Calculated properties

Formula; Space group; Case; Theory; Result
V₆C₃N; #146; -; GFN1-xTB (tight binding); volume 10 Å^3/atom
Nb₂CoCu; #139; ε_[110] = -1.5%, uniaxial; HSE06; computed band gap Eg 0.0 eV
CaAuO₂; #65; -; LDA; density of states within about 0.2 eV of the Fermi energy 0.050 states/eV per atom
YCoMn; #51; -; PBEsol; θD from elastic constants 348.8 K